First-principles data

CoAgCu3 in R3m, -3% biaxial strain in the (0001) plane | r2SCAN | D(E) averaged from about 0.2 eV below to about 0.2 eV above E<sub>F</sub>: 0.395 states/eV per atom | spin polarization near the Fermi level: -33.83 % | maximum local spin moment: 1.936 μ_B | mean in-plane stress σ<sub>∥</sub> (positive = tensile): -11.95 GPa
dimorphite (As<sub>4</sub>S<sub>3</sub>), -0.5% biaxial strain in the (001) plane | SevenNet-0+D3(BJ) (machine-learned potential) (remark: doubtful: it relaxed to a cell whose proportions differ from the given one's by over 8%) | strain energy: 0.055 meV/atom | mean in-plane stress σ<sub>∥</sub> (positive = tensile): -0.075 GPa
N in P4<sub>2</sub>/mnm, no. 136, at 2 GPa | LDA | electron band mass: 1.03 m₀
Sc<sub>4</sub>TiMnPt<sub>6</sub> in P-3m1, no. 164 | r2SCAN | mean atomic volume: 17.3 A^3/atom
PtNi<sub>3</sub>Ge<sub>4</sub> in Pm, no. 6 | r2SCAN | D(E) averaged from about 0.2 eV below to about 0.2 eV above E<sub>F</sub>: 0.315 states/eV per atom
MgZn<sub>5</sub>S<sub>5</sub>Se in P3m1, no. 156 | rSCAN | electron band mass: 0.19 m₀
MgHg<sub>3</sub>TeSe<sub>3</sub> in Cm, no. 8 | PET-OMAD-S (machine-learned potential) (remark: without LO-TO splitting) | maximum zone-center phonon frequency (no LO-TO splitting): 272 cm-1
C<sub>4</sub>H<sub>20</sub>Cl<sub>6</sub>Ir<sub>2</sub>O<sub>6</sub> in P-1, no. 2, -3% uniaxial strain along [100] | HSE12 | calculated direct band gap: 4.279 eV
alpha-Sr<sub>2</sub>CrO<sub>4</sub> in I4/mmm, no. 139, spins up-up-down | HSE06 | maximum local spin moment: 1.639 μ_B
ZrSiC<sub>2</sub> in P-4m2, no. 115 | PET-MAD-S 1.6 (machine-learned potential) | wavenumber of the lowest-lying optical phonon at the Brillouin zone centre (negative if imaginary): 263.3 cm-1
ordered GaAs<sub>0.8</sub>Sb<sub>0.2</sub> in R-3m, no. 166 | PET-OMAD-S (machine-learned potential) | wavenumber of the lowest-lying optical phonon at the Brillouin zone centre (negative if imaginary): 39.32 cm-1
Sn<sub>4</sub>FeAl<sub>2</sub>O in P-3m1, no. 164 | PBEsol | ρ: 6.612 g/cc | average nearest-neighbor distance ⟨d<sub>NN</sub>⟩: 2.683 Å | lattice parameter along the a axis: 3.178 Å | lattice parameter c: 17.24 Å | Sn-site bond length averaged over the 3 nearest neighbours: 2.560 Å
Na4Y2ScInS8 in C2/m, +3% biaxial strain in the (100) plane | PBEsol | mean atomic volume: 22.2 A^3/atom
K<sub>3</sub>TeO<sub>3</sub>F<sub>3</sub> in R3, no. 146 | mTASK | calculated bandgap: 5.12 eV
LaIrBiO<sub>6</sub> in P-31c, no. 163 | HSE06 | maximum local spin moment: 0.749 μ_B
AgNCO in Pm, Pm order with 100% unlike pairs | r2SCAN+D3(BJ) | energy relative to the P21/m ordering: 56.53 meV/atom
Mo<sub>2</sub>V<sub>2</sub>STe<sub>7</sub> in P3m1, no. 156 | LDA | magnetic moment: 0.13 μB per atom
W<sub>2</sub>CrSe<sub>4</sub>Te<sub>2</sub> in P3m1, no. 156, at 8 GPa | HSE06 | calculated direct band gap: 1.389 eV
cubic CaSiO<sub>3</sub> perovskite in Pm-3m, no. 221, -1.5% uniaxial strain along [001] | WC | hole effective mass (harmonic mean over directions): 0.868 m₀ | strain energy: 1.866 meV/atom | uniaxial tensile stress (negative in compression): -4.509 GPa
In<sub>3</sub>Se<sub>2</sub>S in Immm, no. 71 | MACE-MPA-0 (machine-learned potential) | wavenumber of the lowest-lying optical phonon at the Brillouin zone centre (negative if imaginary): 37.42 cm-1
W<sub>2</sub>Ir<sub>4</sub>CuNi in P4/nmm, no. 129, +3% biaxial strain in the (001) plane, other dimensions held | PET-OMAD-S (machine-learned potential) | strain energy: 46.99 meV/atom | mean in-plane stress σ<sub>∥</sub> (positive = tensile): 17.33 GPa
TiNi<sub>5</sub> in F-43m, no. 216 | r2SCAN | D(E) averaged from about 0.2 eV below to about 0.2 eV above E<sub>F</sub>: 1.038 states/eV per atom
Mg<sub>3</sub>Pd<sub>3</sub>P<sub>4</sub> in P-43m, no. 215 | r2SCAN+rVV10 (remark: doubtful: it includes the strain energy of another functional's geometry) | formation enthalpy: -0.39 eV per atom
Fe<sub>4</sub>IrCoSi<sub>2</sub> in P-4m2, no. 115 | BLYP | magnetic moment: 1.22 μB per atom